Calculated properties

* intermetallic TiRuAl₂ in #216: PET-MAD-S 1.6 (machine-learned potential) VRH shear modulus G 60.15 GPa, isotropic Young's modulus in the Voigt–Reuss–Hill (VRH) scheme 160.8 GPa, elastic stiffness coefficient c11 196.6 GPa, elastic stiffness coefficient c12 147.7 GPa, elastic stiffness coefficient c44 108.2 GPa, ν_VRH 0.337
* intermetallic TiTaWAl in #216: PBEsol VRH shear modulus G 61.52 GPa, isotropic Young's modulus in the Voigt–Reuss–Hill (VRH) scheme 166.7 GPa, elastic stiffness coefficient c11 234.1 GPa, elastic stiffness coefficient c12 169.2 GPa, elastic stiffness coefficient c44 94.24 GPa, ν_VRH 0.354
* Sn3Ge4S3Se4 in R3m: SevenNet-l3i5 (machine-learned potential) VRH shear modulus G 13.31 GPa, isotropic Young's modulus in the Voigt–Reuss–Hill (VRH) scheme 35.33 GPa, elastic stiffness coefficient c11 75.67 GPa, elastic stiffness coefficient c12 31.03 GPa, elastic stiffness coefficient c13 28.11 GPa, elastic stiffness coefficient c33 28.74 GPa
* ZnAg3 in Pmmm: SevenNet-0 (machine-learned potential) VRH shear modulus G 11.68 GPa, isotropic Young's modulus in the Voigt–Reuss–Hill (VRH) scheme 33.55 GPa, ν_VRH 0.436, longitudinal sound velocity v_l (polycrystalline) 3.323 km s⁻¹, v_t (polycrystal) 1.118 km s⁻¹, Debye temperature (elastic) 146.4 K
* LuNbN₂ (lutetium niobium nitride) in #194: PET-MAD-S 1.6 (machine-learned potential) VRH shear modulus G 161.3 GPa, isotropic Young's modulus in the Voigt–Reuss–Hill (VRH) scheme 386.8 GPa, elastic stiffness coefficient c11 423.9 GPa, elastic stiffness coefficient c12 111.6 GPa, elastic stiffness coefficient c13 103.8 GPa, elastic stiffness coefficient c33 443.9 GPa
* Li₂Cd₂PAs in #160: SevenNet-l3i5 (machine-learned potential) VRH shear modulus G 24.74 GPa, isotropic Young's modulus in the Voigt–Reuss–Hill (VRH) scheme 63.82 GPa, elastic stiffness coefficient c11 85.03 GPa, elastic stiffness coefficient c12 34.63 GPa, elastic stiffness coefficient c13 32.23 GPa, elastic stiffness coefficient c33 86.93 GPa
* AgMg₂BO₄ in #121: PET-OMat-S (machine-learned potential) VRH shear modulus G 52.05 GPa, isotropic Young's modulus in the Voigt–Reuss–Hill (VRH) scheme 138.0 GPa, elastic stiffness coefficient c11 216.6 GPa, elastic stiffness coefficient c12 103.9 GPa, elastic stiffness coefficient c13 109.9 GPa, elastic stiffness coefficient c33 140.4 GPa
* I₈Br₃Cl in #1: rVV10 VRH shear modulus G 4.05 GPa, isotropic Young's modulus in the Voigt–Reuss–Hill (VRH) scheme 11.02 GPa, max. Γ phonon freq. (computed cell) 195.0 cm-1, enthalpy of mixing ΔH_mix from the C2 end members I₂Br and I₂Cl 0.520 meV/atom, ν_VRH 0.360
* K₄Na₂PBi in #187: PET-OMat-S (machine-learned potential) VRH shear modulus G 7.87 GPa, isotropic Young's modulus in the Voigt–Reuss–Hill (VRH) scheme 19.94 GPa, elastic stiffness coefficient c11 26.78 GPa, elastic stiffness coefficient c12 12.09 GPa, elastic stiffness coefficient c13 7.01 GPa, elastic stiffness coefficient c33 23.78 GPa
* Mg3Cu2Ag3 in P-62m: SevenNet-0 (machine-learned potential) VRH shear modulus G 24.19 GPa, isotropic Young's modulus in the Voigt–Reuss–Hill (VRH) scheme 65.05 GPa, elastic stiffness coefficient c11 120.0 GPa, elastic stiffness coefficient c12 62.13 GPa, elastic stiffness coefficient c13 52.92 GPa, elastic stiffness coefficient c33 75.88 GPa
* Hf₂PdN (hafnium palladium nitride) in #194: PET-MAD-S 1.6 (machine-learned potential) VRH shear modulus G 67.54 GPa, isotropic Young's modulus in the Voigt–Reuss–Hill (VRH) scheme 179.7 GPa, elastic stiffness coefficient c11 273.5 GPa, elastic stiffness coefficient c12 106.7 GPa, elastic stiffness coefficient c13 137.0 GPa, elastic stiffness coefficient c33 285.4 GPa
* ZnGa2SnN4 in I-42m: PET-MAD-S 1.6+D3(BJ) (machine-learned potential) VRH shear modulus G 88.68 GPa, isotropic Young's modulus in the Voigt–Reuss–Hill (VRH) scheme 226.9 GPa, elastic stiffness coefficient c11 231.0 GPa, elastic stiffness coefficient c12 138.4 GPa, elastic stiffness coefficient c13 138.9 GPa, elastic stiffness coefficient c33 246.6 GPa
* Y₂AgF₈ (yttrium silver fluoride) in #12: PET-MAD-S 1.6 (machine-learned potential) VRH shear modulus G 26.79 GPa, isotropic Young's modulus in the Voigt–Reuss–Hill (VRH) scheme 69.48 GPa, ν_VRH 0.297, longitudinal sound velocity v_l (polycrystalline) 4.516 km s⁻¹, v_t (polycrystal) 2.428 km s⁻¹, Debye temperature (elastic) 330.7 K
* MgCd5Se4Te2 in P31m: PET-OMat-S+D3(BJ) (machine-learned potential) VRH shear modulus G 12.91 GPa, isotropic Young's modulus in the Voigt–Reuss–Hill (VRH) scheme 35.40 GPa, elastic stiffness coefficient c11 64.11 GPa, elastic stiffness coefficient c12 39.67 GPa, elastic stiffness coefficient c13 32.74 GPa, elastic stiffness coefficient c33 74.80 GPa
* intermetallic CrCu₅ in #65: PET-OMat-S (machine-learned potential) (remark: not the ground state) VRH shear modulus G 49.09 GPa, isotropic Young's modulus in the Voigt–Reuss–Hill (VRH) scheme 130.6 GPa, ν_VRH 0.330, longitudinal sound velocity v_l (polycrystalline) 4.818 km s⁻¹, v_t (polycrystal) 2.428 km s⁻¹, Debye temperature (elastic) 351.3 K
* W2IrCo in Pmmm: PET-OMat-S (machine-learned potential) VRH shear modulus G 119.3 GPa, isotropic Young's modulus in the Voigt–Reuss–Hill (VRH) scheme 314.4 GPa, ν_VRH 0.318, longitudinal sound velocity v_l (polycrystalline) 4.979 km s⁻¹, v_t (polycrystal) 2.575 km s⁻¹, Debye temperature (elastic) 353.8 K